dissociation CoF* → Co* + F* on Co/Si-terminated CoSi(100) by optB88-vdW//rev-vdW-DF2 (remark: this method puts whole depositions too far uphill) => reaction energy (each species adsorbed separately) -0.01 eV
amorphous In-Ga-Zn-O (In:Ga:Zn = 5:1:6), O atom (neighbours Zn at 1.99 Å (which has 4 O), In at 2.09 Å (4 O), In at 2.19 Å (5 O), Zn at 2.24 Å (5 O); 2.83 Å from the defect) at an O vacancy (charge +1; the missing O was bonded to 2 In, 1 Ga and 1 Zn; nearest metals Ga at 1.8 Å, In at 2.0 Å, Zn at 2.4 Å, In at 2.7 Å and In at 3.6 Å) by r2SCAN (remark: a learned potential made the glass; this form is never the stable one in HSE06) => net s spin on the atom (in its PAW sphere) 0.003 electrons, net p spin on the atom (in its PAW sphere) 0.053 electrons
bare Ru(0001), ordered monolayer of the carboxylic acid C13H26O2 (R-COOH → RCOO* + ½ H2, R = dodecyl) by r2SCAN+rVV10 on rev-vdW-DF2 geometries (remark: this kind of calculation missed its lab check) => packing density with the lowest energy per molecule (out of 3.97, 4.54 and 5.29) 4.54 molecules/nm²
rearranged form of amorphous Si3N4 with F and NH, recoil ejection of SiF from the surface, kick along the outward normal to the group SiF as a whole, which has 3 Si-N bonds to the surface and whose Si lies 1.49 Å below the highest atom, 1.16 nm² cell at 0 K by HSE06 on r2SCAN geometries (remark: not checked against measurements; a learned potential made the glass) => frozen-atom removal energy (to take neutral SiF far away with every atom frozen) 12.41 eV
dissociative (e,2e) reaction of gas-phase SnH<sub>2</sub>(SiH<sub>3</sub>) leading to neutral SnH(SiH<sub>3</sub>) and the H⁺ ion by ωB97M-V//ωB97X-D3(BJ) (remark: not checked against measurements) => thermochemical threshold energy at 0 K 15.60 eV
hydroxylated monoclinic ZrO2(-111), with 4.5 bridging OH per nm², reaction [C4H9O]* + Ru(tmm)(CO)3 → [C4H9O]Ru(tmm)(CO)2* + CO (Ru(tmm)(CO)3 = tricarbonyl(trimethylenemethane)ruthenium) at a full inhibitor layer of butanal (bound by butanal + H* → C4H9O*; 3.0 per nm²), 1.33 nm² cell by optB88-vdW//r2SCAN+rVV10 (remark: not checked against measurements; the separated products may be too high) => reaction energy (from the separated reactants to the separated products) 1.26 eV
W/W<sub>5</sub>Si<sub>3</sub>/W trilayer of bcc W(110) and approximately 10 Å of W<sub>5</sub>Si<sub>3</sub> quenched from the melt, mean over 3 small models, layers listed bottom up, close-packed rows aligned by r2SCAN (remark: this method missed its lab check; a learned potential made the glass; the film has at least partly crystallized; it has moments that may be an artifact) => rigid work of separation (at the weakest rigid cut) 5.00 J/m², relaxed work of separation (at the weakest rigid cut) 3.95 J/m²
the gas-phase dissociation Me2S2 → SMe + SMe, parent molecule: dimethyl disulfide by r2SCAN-D4//ωB97X-D3(BJ) (remark: not checked against measurements) => bond dissociation energy at 0 K 2.63 eV